Calculated properties

DFT-PBEsol predicts that the band of the W-O stretch of O bonded to Ga and W (mixed with the Ga-O stretch of O bonded to Ga and W; one mode per cell) at the reacting site after the step O-H* + WF6 → O-WF5* + HF on amorphous InGaZnO$_4$ surface carrying 6.9 × 10¹⁴ OH/cm² (A$_{cell}$ = 1.2 nm²) (remark: not checked against measurements; one small patch, and a learned potential made the glass; the product may have lower forms) has an infrared band strength per cell for out-of-plane polarisation of 25 km/mol.
DFT-PBEsol predicts that the band of the symmetric Si-C stretch of CH3 bonded to Si (mixed with the symmetric Si-O stretch of O bonded to two Si; one mode per cell) at the reacting site before the step O-SiMe3* + ZrCl4 → O-ZrCl3* + SiMe3Cl (earlier: SiMe3(NMe2) binds at O-H and loses NMe2 as HNMe2) on α-cristobalite SiO2(101) with 4.9 single silanols per nm² (1.6 nm² cell) (remark: not checked against measurements; less sure, as it couples to atoms that were held) has an infrared band strength per cell for out-of-plane polarisation of 5.0 km/mol.
rev-vdW-DF2 predicts that the band of the antisymmetric Mo-O stretch of O bonded to two Al and Mo (mixed with the skeletal bend at Al bonded to six O; one mode per cell) at the reacting site before the step O-H* + (O)2MoF4* → (O)3MoF3* + HF (earlier: MoF6 binds at O-H and loses F as HF, then the grafted group loses F as HF to another O-H) on surface-hydroxylated α-Al$_2$O$_3$(0001) with bridge-bonded OH at an areal density of 15.3 nm⁻² (A$_{cell}$ = 1.4 nm²) (remark: not checked against measurements; less sure, as it couples to atoms that were held) has an infrared band strength per cell for out-of-plane polarisation of 23 km/mol.
r²SCAN+rVV10 gives the band of the antisymmetric deformation of CH3 bonded to Mo and Si (the higher in wavenumber of 2 such; 2 modes per cell) at the reacting site before the step Cl* + SiMe3* → SiMe3Cl (earlier: SiMe3Cl dissociates at its bond to Cl) on bare Mo(110) (1.1 nm² cell) (remark: not checked against measurements) an infrared band strength per cell for out-of-plane polarisation of 0.6 km/mol.
rev-vdW-DF2 gives the band of the up-and-down vibration of H bonded to three Ru (one mode per cell) at the reacting site after the step Me* → CH2* + H* (earlier: Me is adsorbed alone) on bare Ru(0001) (1.0 nm² cell) (remark: not checked against measurements; the product may have lower forms) an infrared band strength per cell for out-of-plane polarisation of 0.1 km/mol.
rev-vdW-DF2 gives the band of the C-C stretch of CH bonded to two C and Hf (mixed with the bend of CH bonded to two C and Hf; the 2nd highest in wavenumber of 3 such; 5 modes per cell) at the reacting site after the step Si-H* + Hf(MeCp)2Me(OMe) → Si-Hf(MeCp)2(OMe)* + CH4 on Si(100)-(2×1), with one H on each dimer atom (1.2 nm² cell) (remark: not checked against measurements; the product may have lower forms) an infrared band strength per cell for out-of-plane polarisation of 1.5 km/mol.
DFT-PBEsol predicts that the band of the bend of CH bonded to two C (mixed with the skeletal bend at C bonded to two C and Si; the 8th highest in wavenumber of 9 such; one mode per cell) at the reacting site after the step N-H* + SiPh(OMe)3 → N-SiPh(OMe)2* + MeOH on β-Si3N4(0001) with 6.0 NH2 and 6.0 NH per nm² (1.5 nm² cell) (remark: not checked against measurements; the product may have lower forms) has an infrared band strength per cell for out-of-plane polarisation of 7.3 km/mol.
DFT-PBEsol gives the band of the Mo-O stretch of O bonded to Hf and Mo (one mode per cell) at the reacting site after the step O-MoO2Cl* + H2O → O-MoO2(OH)* + HCl (earlier: MoO2Cl2 binds at O-H and loses Cl as HCl) on hydroxylated monoclinic HfO$_2$(-111) slab carrying 2.3 bridging and 2.3 terminal OH groups per square nanometer (A$_{cell}$ = 1.3 nm²) (remark: not checked against measurements; the product may have lower forms) an infrared band strength per cell for out-of-plane polarisation of 24 km/mol.
rev-vdW-DF2 gives the band of the symmetric N-C stretch of CH3 bonded to N (3 modes per cell) at the reacting site after the step S-H* + Hf(NMe2)4 → S-Hf(NMe2)3* + HNMe2 on SH/H-terminated Ge(100)-(2×1) (one of each per dimer, all SH on the same side of the dimer row) (A$_{cell}$ = 1.3 nm²) (remark: not checked against measurements; the product may have lower forms) an infrared band strength per cell for out-of-plane polarisation of 28 km/mol.